Simulation summary

C1 Ge7 Si8 in F-43m, -1% (001) biaxial strain by GFN1-xTB (tight binding) => density of states within about 0.4 eV of the Fermi energy 0.182 states/eV per atom, strain energy 1.664 meV atom⁻¹, mean in-plane stress σ<sub>∥</sub> (positive = tensile) -1.215 GPa